Simulation summary

Task: estimate the DFT (LDA) result for InGaAl2Sb4 (P-4m2).
Answer: elastic constant C33 81.04 GPa, elastic constant C44 37.41 GPa, Poisson's ratio (Hill average) 0.267, Vickers hardness (empirical estimate) 4.499 GPa, longitudinal speed of sound in a polycrystal 4.280 km/s and transverse speed of sound in a polycrystal 2.415 km/s

Task: estimate the HSE03 result for Nb4 Rh4 Sb1 Sn3 (No. 215) (+0.5% equibiaxial strain in (111)).
Answer: theoretical band gap 0.0 eV

Q: What does hybrid DFT (HSE06) give for Ge2Sn3Si2C (Amm2)?
A: The theoretical band gap is 0.0 eV.

Task: estimate the DFT (PBEsol) result for Cd1 Mg3 O4 (No. 187).
Answer: elastic constant C33 214.8 GPa, elastic constant C44 73.30 GPa, Poisson's ratio (Hill average) 0.350, longitudinal speed of sound in a polycrystal 6.599 km/s, transverse speed of sound in a polycrystal 3.169 km/s and elastic Debye temperature 458.1 K